- cubic As1 Mn2 V1(1 1 0) (Fm-3m, #225), 8.0 Å slab: DFT-PBEsol (remark: doubtful) density of electronic states g(E) within roughly 0.2 eV on either side of the Fermi level 0.831 states/eV per atom, spin polarization ratio near the Fermi energy -50.12 %, highest spin moment of any atom 1.357 Bohr magnetons
- cubic Fe1 Ga1 Ir1 Ti1(1 1 0) (F-43m, #216), 6.3 Å slab: PBEsol+DMFT largest paramagnetic-state d-shell local moment at long times 1.605 Bohr magnetons, maximum equal-time d-shell moment 2.262 Bohr magnetons, m*/m_band 2.221
- orthorhombic Mg1 Pt4 Sc1 Si2 (Amm2, #38), neutral silicon monovacancy (6-fold site), calculated in a cell of 24 atoms: HSE12s density of electronic states g(E) within roughly 0.4 eV on either side of the Fermi level 0.312 states/eV per atom
- tetragonal P1 Sc5 Se4(1 0 0) (I4/m, #87), 17.0 Å slab: DFT (LDA) E_vac − E_F 3.30 eV
- hexagonal manganese diboride (P6/mmm, #191), gallium substitutional on boron, sublattice concentration 1/16: PBEsol+DMFT largest paramagnetic-state d-shell local moment at long times 1.509 Bohr magnetons, maximum equal-time d-shell moment 2.345 Bohr magnetons
- tetragonal Ac1 Fe1 O4 Sr1 (I4mm, #107), neutral interstitial hydrogen, 35-atom supercell, elemental reference states: BEEF-vdW (remark: doubtful: it includes the strain energy of another functional's geometry) formation enthalpy 0.64 eV
- tetragonal Ag1 In1 Zr2 (I4/mmm, #139), neutral indium monovacancy, 32-atom supercell, elemental reference states: r2SCAN+SOC formation enthalpy 2.88 eV
- orthorhombic Ga1 In1 Sb2(1 1 0) (Pmc2₁, #26), 11.6 Å slab: rev-vdW-DF2 electron affinity 4.09 eV
- tetragonal B1 P1 Si2 (I-42d, #122): M06-SX electron effective mass m* 0.27 m₀
- orthorhombic Cu1 S1 Sb1 (Pnma, #62): SevenNet-0 (machine-learned potential) lowest q = 0 optical phonon frequency ν_opt (minus sign if imaginary) 22.81 cm-1
- monoclinic Al3 Ti8 (C2/m, #12), indium substitutional on aluminum (next to 12 Ti), sublattice concentration 1/9: DFT-HSE06 substitutional energy 0.37 eV
- ScGa2AlO6 (C2/c), (001) surface, 7.7 Å film: r2SCAN+rVV10 specific surface energy 1.75 J/m²
- PtCo2Ni2Al5 (Cm): DFT-PBEsol volume 12.1 A^3/atom
- monoclinic S5 Se3 Sn2 Ti2 (Cm, #8), nitrogen substitutional on sulfur (site 3 of 4), sublattice concentration 1/10: DFT-r2SCAN lattice parameter along the a axis 12.38 Å, unit-cell parameter b 7.364 Å, c 7.038 Å, average nearest-neighbor distance at the 3-coordinate dopant site 2.047 Å, lattice volume change on a per-atom basis -2.789 %
- monoclinic In1 S1 Sb1 (Pm, #6): HSE06+D3 harmonic mean of the directional hole effective masses 1.140 m₀
- orthorhombic Au3 La3 Mg2 Sn1(0 1 0) (Amm2, #38), 6.5 Å slab: DFT-PBEsol E_vac − E_F 2.95 eV
- trigonal Cu7 Ni2(10-10) (P-31m, #162), 7.5 Å slab: DFT-r2SCAN density of electronic states g(E) within roughly 0.2 eV on either side of the Fermi level 0.605 states/eV per atom
- tetragonal Ge1 Mn1 Sc1(0 0 1) (P4/nmm, #129), 6.7 Å slab: DFT (LDA) E_vac − E_F 3.23 eV
- rhombohedral Ca1 Ni2 Sb2 Zr1 (R3m, #160): SevenNet-l3i5 (machine-learned potential) bulk modulus B_0 86 GPa
- tetragonal Rh1 Zn8(1 0 0) (I4/mmm, #139), 8.2 Å slab: DFT-r2SCAN average nearest-neighbour interatomic distance 2.603 Å, extent of the slab's atomic coordinates along the surface normal 6.879 Å, shortest nearest-neighbor distance 2.569 Å
- trigonal Al3 O2 Sc9 (P-3m1, #164), cobalt substitutional on aluminum (site 1 of 2), 11.1% Co substitution: DFT-PBEsol lattice parameter along the a axis 6.156 Å, c 7.514 Å, average nearest-neighbor distance at the 12-coordinate dopant site 2.999 Å, lattice volume change on a per-atom basis -0.875 %
- orthorhombic Nb13 Ti3 (Amm2, #38), molybdenum substitutional on titanium (next to 12 Nb and 2 Ti), sublattice concentration 1/6: DFT-r2SCAN density of electronic states g(E) within roughly 0.4 eV on either side of the Fermi level 1.378 states/eV per atom
- orthorhombic C2 Ge3 Si4 Sn1(1 0 0) (Imm2, #44), 3.5 Å slab: DFT-r2SCAN electron affinity 4.04 eV
- monoclinic B1 Mg2 (C2/m, #12), sulfur substitutional on boron, sublattice concentration 1/18: r2SCAN-L (remark: doubtful: it includes the strain energy of another functional's geometry) substitutional energy 1.00 eV
- monoclinic Co3 Ru3 Ta1 Ti1 (Pm, #6): DFT-HSE06 calculated band gap 0.00 eV
- Y2NiSi3 (P6/mmm), neutral B interstitial, 24-atom cell, from the pure elements: r2SCAN-L (remark: doubtful: it includes the strain energy of another functional's geometry) formation enthalpy 1.38 eV
- Pb5SnSe6 (P2/m): DFT-HSE06 density 7.771 g/cm³, average nearest-neighbour interatomic distance 3.059 Å, lattice parameter along the a axis 7.527 Å, unit-cell parameter b 4.343 Å, c 10.64 Å, conventional unit-cell parameter β 90.00 degrees
- hexagonal Cu1 Ni1 (P6₃/mmc, #194), neutral antisite copper on the nickel sublattice, 36-atom host supercell, Cu-rich regime: SevenNet-l3i5 (machine-learned potential) formation enthalpy 0.12 eV
- CaZn4Ge3 (P4/mmm): DFT-PBEsol density of electronic states g(E) within roughly 0.4 eV on either side of the Fermi level 0.212 states/eV per atom
- BaCuBi (I41md), (110) surface, 8.3 Å film: HISS electron affinity 3.00 eV
- Ti4Pt3NiGe4 (P-4m2): DFT-PBEsol single-crystal elastic constant C13 135.8 GPa, single-crystal elastic constant C33 235.1 GPa, single-crystal elastic constant C44 89.57 GPa, Poisson's ratio from the Hill-averaged bulk and shear moduli 0.317
- tetragonal Ba2 In1 O4 (I4/mmm, #139): SG4 calculated band gap 0.00 eV